First-principles data

Compound, Space group, Method, Result, observed
orthorhombic K2NaGaAs2, Ibam, r²SCAN+rVV10 shifted to the HSE06 gap, refractive index at long wavelengths 2.66; electronic permittivity 7.07; refractive index at 589 nm 3.26; birefringence at long wavelengths 0.177; birefringence at 589 nm 0.211; onset of direct absorption at 1 per μm 1.85 eV, -
monoclinic RbH2PO4, P21/c, r²SCAN shifted to the HSE06 gap, refractive index at long wavelengths 1.51; electronic permittivity 2.28; refractive index at 589 nm 1.52; birefringence at long wavelengths 0.026; birefringence at 589 nm 0.027; Abbe number 87, "RbH2PO4 (I-42d): refractive index 1.4754 (at 750 nm, along c)"